Ca3YTe4 in Cmmm, no. 65 by r²SCAN+rVV10 → theoretical Eg^SOC 0.00 eV
Cm4Po3S4 in C2/m, no. 12 by r²SCAN+rVV10 → theoretical Eg^SOC 1.12 eV
Y4US7 in Cm, no. 8 by r²SCAN → theoretical Eg^SOC 0.00 eV
Bi6OsO12 in R-3, no. 148 by r²SCAN → theoretical Eg^SOC 0.00 eV
Sn3TeSe2 in P-3m1, no. 164 by HSE → theoretical Eg^SOC 0.14 eV
FrNa4Hg3F12 in Im-3, no. 204 by r²SCAN → theoretical Eg^SOC 0.00 eV
Bi2Sb2Te3 in R-3m by HSE → theoretical Eg^SOC 0.00 eV
ThGeS in I4/mmm, no. 139 by HSE → theoretical Eg^SOC 0.00 eV
V2RhIr in Cmmm by r²SCAN → theoretical Eg^SOC 0.00 eV
MnH2Te2 in C2/m, no. 12 by r²SCAN+rVV10 → theoretical Eg^SOC 0.00 eV
PdAuAl2 in P4/mmm, no. 123 by r²SCAN → theoretical Eg^SOC 0.00 eV
CoIr4Ga5 in P4/mmm by r²SCAN → theoretical Eg^SOC 0.00 eV
Sr2ScAg3Sb4 in P-4m2, no. 115 by r²SCAN+rVV10 → theoretical Eg^SOC 0.00 eV
AgCu2SnTe4 in I-42m, no. 121 by r²SCAN+rVV10 → theoretical Eg^SOC 0.00 eV
Ba2AgBi in P4/mmm, no. 123 by r²SCAN+rVV10 → theoretical Eg^SOC 0.00 eV
HfCu4Sn in F-43m by r²SCAN → theoretical Eg^SOC 0.00 eV